First-principles data

With DFT (r2SCAN), we obtain for K4Li2CaSiAs4 (space group I-42m, no. 121) a G of 16 GPa and a Young's modulus of elasticity of 41 GPa.

Calculations on InOCl (space group Pmmn) with r2SCAN+rVV10 yield a G of 24 GPa and a Young's modulus of elasticity of 60 GPa.